r2SCAN+rVV10 gives the etch step *RuO3 + *Cl → RuO3Cl(g) (the Ru is an adatom, and takes Cl from the terrace) on Ru(0001) with 6.0 Cl per nm² on its terrace (1.01 nm² cell) (remark: not checked against measurements; the product is barely a minimum) a reaction energy (to the adsorbed products, before desorption) of 0.98 eV.
rev-vdW-DF2 gives the reaction SiH(CH3)2* → Si(CH3)2* + H* on Mo(110) (remark: not checked against measurements) a reaction energy (each species adsorbed separately) of -0.13 eV.
optB88-vdW//r2SCAN+rVV10 predicts that the reaction OH* + BuNH2 → C4H10N* + H2O (BuNH2 = butylamine) on methylated amorphous SiO₂ with 2.8 Si-CH₃/nm² and 1.4 OH/nm² (model of SiOCH) (1.45 nm² supercell) (remark: not checked against measurements; one patch of a glass that a learned potential made; the slab may have a lower form) has a reaction energy (from the separated reactants to the adsorbed products) of -0.44 eV, a reaction energy (from the separated reactants to the separated products) of 0.00 eV and a desorption energy of the gaseous product of 0.44 eV.